crystal  system  theory  remark  C_Q (e²qQ/h) of ¹⁷O [MHz]  η_Q
a-InGaZnO4 at a low density of 4.75 g/cm³  O atom (bonded to 2 In and 1 Zn; 2.64 Å from the defect) at interstitial H (charge -1; as H on metal; nearest metals In at 1.9 Å, In at 2.1 Å, In at 2.8 Å, In at 2.8 Å and Zn at 2.9 Å)  r2SCAN meta-GGA  such values missed their lab check; a learned potential made the glass; the structure isn't a minimum in HSE06; usually not the lowest form at this charge  4.77  0.20